First-principles data

Compound & Symmetry & System & measured & Theory & Result \\
\hline
Cs$_{2}$PuO$_{4}$ & No. 139 & - & - & r2SCAN & ΔH$_{f}$ -2.45 eV atom⁻¹ \\
Sr$_{2}$PdGe$_{2}$O$_{7}$ & No. 15 & compare: mixture & - & LDA & LDA equilibrium volume 13.62 Å^3/atom; LDA-calculated formation enthalpy ΔH$_{f}$ at 0 K -2.263 eV atom⁻¹ \\
CuMnTeI & No. 24 & - & - & r2SCAN & volume per atom 29.6 Å^3/atom \\
alpha-quartz GeO$_{2}$ & No. 152 & compare: structure & - & PBEsol against the same structure & E − E$_{ref}$ (PBEsol, ref: lower-energy structure in the trial report) 86 meV per atom \\
Mg$_{2}$BiI & No. 164 & - & - & r2SCAN+rVV10 & volume per atom 30.8 Å^3/atom \\
Zr3Se2S4 & P3m1 & - & - & r2SCAN+rVV10 & D$_{calc}$ 4.35 g/cc; decomposition energy (negative if stable) 1 meV per atom; E$_{coh}$ 5.68 eV atom⁻¹ \\
BaC$_{2}$ & No. 15 & - & BaC2 (tetragonal, I4/mmm): density 3.895 g/cm³ (X-ray) & r2SCAN+rVV10 & D$_{calc}$ 3.89 g/cc; E$_{coh}$ 5.97 eV atom⁻¹ \\
SbPO$_{2}$Cl$_{6}$ & No. 12 & - & - & r2SCAN+D4 & volume per atom 25.5 Å^3/atom \\
GeBr$_{3}$ & No. 12 & - & - & r2SCAN+D4 & volume per atom 35.6 Å^3/atom \\
orthorhombic CsPbBr$_{3}$ & - & - & - & HSE06 & computed smallest valence-to-conduction band separation at the same k-point 3.82 eV \\
SOF$_{2}$ & No. 4 & - & - & r2SCAN+D4 & net spin moment 0.00 μB per atom \\
AuInS$_{2}$ & No. 166 & - & - & r2SCAN+rVV10 & D$_{calc}$ 6.67 g/cc; decomposition energy (negative if stable) -5 meV per atom; E$_{coh}$ 3.66 eV atom⁻¹ \\